compound  symmetry  functional  result
β-tin germanium  I41/amd  PBEsol  density of states N(E) averaged over approximately E_F ± 0.2 eV 0.411 states/eV per atom; ⟨v_F⟩ 13.18 10⁵ m/s
ε-vanadyl phosphate  Cc  PBEsol  minimum nearest-neighbour distance for V 1.593 Å
WPbS3Se  P3m1  r2SCAN+rVV10  density of states N(E) averaged over approximately E_F ± 0.2 eV 0.331 states/eV per atom
InRhLa  P-62m  optB88-vdW  density of states N(E) averaged over approximately E_F ± 0.2 eV 0.792 states/eV per atom